Simulation summary

Formula	System	Functional	Remark	Result
amino-functionalized HfO2(001) (monoclinic phase, μ-NH2 coverage 3.8/nm², μ-OH coverage 3.8/nm²)	reaction N-H* + Ru(tmm)(CO)3 → N-Ru(CO)3(tmm·H)* (Ru(tmm)(CO)3 = tricarbonyl(trimethylenemethane)ruthenium), simulation cell cross-section 1.06 nm²	r2SCAN+rVV10	the slab has a lower form	length of the new H-C bond in the product 1.09 Å; length of the new Ru-N bond in the product 2.20 Å
dried amorphous SiO2, with strained, exposed Si and 1.4 free OH per nm²	HfCl4 adsorbed on a full inhibitor layer of (dimethylamino)trimethylsilane (bound by SiMe3(NMe2) → SiC3H9* + C2H6N*; 0.7 per nm²), 1.45 nm² cell, gas at 10 Pa	transition-state theory on optB88-vdW//r2SCAN+rVV10	not checked against measurements; one patch of a glass that a learned potential made; the slab has a lower form; with estimated vibrations	log10 of the equilibrium fractional coverage by the intact molecule, ignoring reactions (250 °C) -4.6
clean (110) facet of W	reaction Mo(PhEt)2 → C16H19Mo* + H* (by C-H scission; Mo(PhEt)2 = bis(ethylbenzene)molybdenum) at a full inhibitor layer of aniline (bound by aniline → C6H6N* + ½ H2; 2.7 per nm²), less one molecule per cell,, 1.48 nm² supercell, gas pressure 10 Pa	transition-state theory on r2SCAN+rVV10	not checked against measurements; a structure isn't fully relaxed; assumes that the H is carried off; crowded by its periodic images; with estimated vibrations	log10 of the net rate per site in s⁻¹, ignoring competing reactions (150 °C) 4.2; log10 of the net rate per site in s⁻¹, ignoring competing reactions (250 °C) 4.1; log10 of the net rate per site in s⁻¹, ignoring competing reactions (350 °C) 4.1
TiN(111), with a full layer of NH in the places of the next N	reaction N-H* + MoOCl4 → N-MoCl4(OH)*, 0.93 nm² cell	r2SCAN+rVV10	this method missed its lab check on barriers	transition-state energy (relative to the separated reactants) -1.59 eV
clean (10-10) facet of Ru	reaction [C5H14NSi]* + HfCl4 → Cl* + [C5H14NSi]HfCl3* at a full inhibitor layer of (dimethylamino)trimethylsilane (bound by SiMe3(NMe2) → SiC5H14N* + ½ H2; 2.2 per nm²), 0.92 nm² supercell, gas pressure 10 Pa	transition-state theory on rev-vdW-DF2//r2SCAN+rVV10	not checked against measurements; from a constrained structure, not a true saddle; its electronic state is in doubt; r2SCAN+rVV10's magnetism here may be an artefact; with estimated vibrations	log10 of the rate constant of the reaction from the adsorbed state in s⁻¹ (250 °C) 8.7
clean (111) facet of Cu	reaction Ru(tmm)(CO)3 → Ru(tmm)(CO)2* + CO* (Ru(tmm)(CO)3 = tricarbonyl(trimethylenemethane)ruthenium) at a full inhibitor layer of 1-hexene (bound by BuCHCH2 → C6H11* + ½ H2; 2.7 per nm²), simulation cell cross-section 1.48 nm²	r2SCAN+rVV10	the inhibitors move aside, over an unknown barrier	Bader charge of the reacting Ru atom at the transition state 0.68 e; Bader charge of the reacting C atom at the transition state 0.69 e